DFT results

formula & functional & remark & binding energy to the surface (negative if bound) [eV] & formation energy referenced to gas-phase BH$_{3}$, H$_{2}$O and H$_{2}$ [eV] \\
\hline
BH$_{2}$OH(ads) on Ru(0001) & rev-vdW-DF2 & this method missed its lab check & -2.12 & -3.56 \\